Simulation summary

HfRhNiCu (space group Pmmm, #47), -1.6% biaxial strain in the (001) plane; r2SCAN+rVV10; electronic density of states near the Fermi level (within about 0.2 eV): 0.227 states/eV per atom; average Fermi velocity: 3.334 10⁵ m/s; strain energy Es: 7.267 meV/atom; ⟨σ∥⟩ (tension positive): -5.515 GPa
HgSbAs (space group P3m1); r2SCAN meta-GGA; electronic density of states near the Fermi level (within about 0.2 eV): 0.258 states/eV per atom; average Fermi velocity: 8.004 10⁵ m/s
Y2Co2Ga (space group Immm, #71); r2SCAN meta-GGA; electronic density of states near the Fermi level (within about 0.2 eV): 0.820 states/eV per atom
Y2IrAuC (space group P4/mmm); DFT (PBEsol); electronic density of states near the Fermi level (within about 0.2 eV): 0.318 states/eV per atom; Voigt–Reuss–Hill shear modulus: 62.69 GPa; Hill-averaged Young's modulus: 162.6 GPa; stiffness matrix element C11: 222.2 GPa; stiffness matrix element C12: 45.24 GPa; stiffness matrix element C13: 68.27 GPa
ScIrSn (space group F-43m, #216); rev-vdW-DF2; electronic density of states near the Fermi level (within about 0.2 eV): 1.172 states/eV per atom; average Fermi velocity: 3.138 10⁵ m/s; Voigt–Reuss–Hill shear modulus: 35.73 GPa; Hill-averaged Young's modulus: 97.67 GPa; stiffness matrix element C11: 182.0 GPa; stiffness matrix element C12: 92.46 GPa
WTiSi2 (space group P4mm); HSE06 hybrid DFT; electronic density of states near the Fermi level (within about 0.2 eV): 0.342 states/eV per atom; average Fermi velocity: 7.020 10⁵ m/s
TaAu3 (space group Pmmn, #59); PBEsol+SOC; electronic density of states near the Fermi level (within about 0.2 eV): 0.348 states/eV per atom
SrCaGa (space group P4/nmm, #129); AM05; electronic density of states near the Fermi level (within about 0.2 eV): 1.113 states/eV per atom
Mg2YSi2 (space group P4/mmm), +1.6% biaxial strain in the (001) plane, other dimensions held; WC; electronic density of states near the Fermi level (within about 0.2 eV): 0.351 states/eV per atom; strain energy Es: 4.945 meV/atom; ⟨σ∥⟩ (tension positive): 2.589 GPa
Ta2Ru3IrAl2 (space group P4mm, #99); rSCAN; electronic density of states near the Fermi level (within about 0.2 eV): 0.484 states/eV per atom
V2TaNbN4 (space group P3m1, #156); rSCAN; electronic density of states near the Fermi level (within about 0.2 eV): 0.564 states/eV per atom
PrNiB2 (space group Amm2, #38); HSE06 hybrid DFT (remark: not the ground state); electronic density of states near the Fermi level (within about 0.2 eV): 0.407 states/eV per atom; near-EF spin polarization: 1.41 %; largest single-site spin moment (m_max): 1.979 Bohr magnetons
Ti6N (space group P-31m, #162), +1% biaxial strain in the (0001) plane; MS2; electronic density of states near the Fermi level (within about 0.2 eV): 0.747 states/eV per atom
Sc2Pd2ZnAu (space group Amm2, #38); HSE12s; electronic density of states near the Fermi level (within about 0.2 eV): 0.403 states/eV per atom
AuPbAs (space group P3m1, #156), on the lattice of AuSbAs; HSE06 hybrid DFT; electronic density of states near the Fermi level (within about 0.2 eV): 0.397 states/eV per atom
TiCu2In (space group Fm-3m), on the lattice of ScCu2In; DFT (PBEsol); electronic density of states near the Fermi level (within about 0.2 eV): 0.522 states/eV per atom; average Fermi velocity: 4.173 10⁵ m/s
Ru2Al3 (space group I4/mmm, #139), -4.5% biaxial strain in the (110) plane; AM05; electronic density of states near the Fermi level (within about 0.2 eV): 0.252 states/eV per atom; strain energy Es: 80.48 meV/atom; ⟨σ∥⟩ (tension positive): -23.61 GPa
GePb3C3Sn (space group Amm2, #38); DFT (PBEsol); electronic density of states near the Fermi level (within about 0.2 eV): 0.184 states/eV per atom; Voigt–Reuss–Hill shear modulus: 31.31 GPa; Hill-averaged Young's modulus: 82.69 GPa; Hill-averaged Poisson ratio: 0.321; longitudinal wave velocity of the polycrystalline aggregate: 3.735 km/s; polycrystalline shear wave velocity: 1.919 km/s
TaPd (space group P4/mmm, #123); r2SCAN meta-GGA; electronic density of states near the Fermi level (within about 0.2 eV): 0.733 states/eV per atom; average Fermi velocity: 5.512 10⁵ m/s; direction-averaged ωp: 6.596 eV; intraband plasma energy for polarisation parallel to the basal plane: 6.598 eV; unscreened plasma frequency along c: 6.592 eV; directionally averaged resistivity–mean free path product: 7.275 10⁻¹⁶ Ω m²
BaCd4La (space group F-43m, #216); AM05; electronic density of states near the Fermi level (within about 0.2 eV): 0.722 states/eV per atom
MoPt2-type WPt2, at 4 GPa; r2SCAN meta-GGA; electronic density of states near the Fermi level (within about 0.2 eV): 0.527 states/eV per atom; average Fermi velocity: 5.920 10⁵ m/s
WCo2 (space group Immm, #71); rev-vdW-DF2; electronic density of states near the Fermi level (within about 0.2 eV): 1.315 states/eV per atom; average Fermi velocity: 2.512 10⁵ m/s; near-EF spin polarization: -24.84 %; largest single-site spin moment (m_max): 0.384 Bohr magnetons
Nb5Ir (space group Cmmm, #65); r2SCAN+SOC; electronic density of states near the Fermi level (within about 0.2 eV): 0.704 states/eV per atom
WOBr3 (space group C2/m), -1% uniaxial strain along [100]; r2SCAN+rVV10; electronic density of states near the Fermi level (within about 0.2 eV): 0.872 states/eV per atom